Simulation summary

full-Heusler Fe2TiGe by DFT-PBEsol => net magnetization 0.0 μB/atom
Nb5TcNi2B6 (Cm) by DFT-r2SCAN => net magnetization 0.0 μB/atom
Nb2SiC (P63/mmc) by DFT-r2SCAN => net magnetization 0.0 μB/atom
RaPbSi (Pmn21) by DFT-r2SCAN => net magnetization 0.0 μB/atom
SrBrCl (Pnma) by DFT-r2SCAN => net magnetization 0.0 μB/atom
B2 PdCu (Pm-3m) by DFT-r2SCAN => net magnetization 0.0 μB/atom
Mn4Co8ZnGaSn2 (P4/mmm) by DFT-r2SCAN => net magnetization 1.3 μB/atom
Ba2NiO4 (I4/mmm) by DFT-r2SCAN (remark: the magnetic order is undecided) => net magnetization 0.1 μB/atom
La3CBr6 (P-1) by DFT-r2SCAN => net magnetization 0.0 μB/atom
NaCl-type iron mononitride by DFT-r2SCAN => net magnetization 0.0 μB/atom
Sc2TcAg (P4/mmm) by DFT-r2SCAN => net magnetization 0.0 μB/atom
niobium tetrafluoride (I4/mmm) by optB86b-vdW => net magnetization 0.0 μB/atom